First-principles data

diffusion of the pair of substitutional S and a vacancy on Sc sites in bulk L12 Al3Sc was studied in RPBE (remark: not checked against measurements; a path might leave an antisite behind; may depend on the cell's width), where its E_m equals 2.70 eV.